formula, space group, system, functional, remark, result
CuNb2O6, P-1, "(100) surface, 3.6 Å film", DFT-PBEsol, not the ground state, net moment 0.11 μB per atom
SrPdZnGa, R3m, "neutral Sr vacancy, 32-atom cell", DFT (r2SCAN), -, mean outward shift of the defect site's first shell of neighbours -0.059 Å; largest shift of a host atom 1.013 Å
Fe₂CoPt₂Ni (1 1 0) surface, P4mm, 3.7 Å film, mTASK, -, net moment 1.79 μB per atom
Zr₃Nb₂CN₄, Cm, -, hybrid DFT (HSE06), -, density of states within about 0.4 eV of the Fermi level 0.293 states/eV per atom